DFT results

formula & symmetry & system & functional & work function φ [eV] \\
\hline
InTe$_{2}$ & Pnnm, orthorhombic & (010) surface & r2SCAN+rVV10 & 4.43 \\
C14 YMg$_{2}$ & - & (11-20) surface & r²SCAN & 3.64 \\